amorphous SiO₂ with a surface OH density of 4.1 nm⁻², reaction O-H* + SiI4 → O-SiI3* + HI (first ligand exchange), simulation cell of area 1.45 nm²
functional: HSE06-D3(BJ)//r²SCAN+rVV10 with a ωB97M-V cluster correction
remark: r2SCAN+rVV10 missed its lab check on barriers; one patch of a glass that a learned potential made
ΔE‡ relative to the adsorbed reactants: 1.44 eV
saddle-point energy relative to the reactant asymptote: 0.32 eV
reverse barrier from the adsorbed products: 1.34 eV
overall energy barrier including desorption (largest rise from any state to a subsequent one): 1.44 eV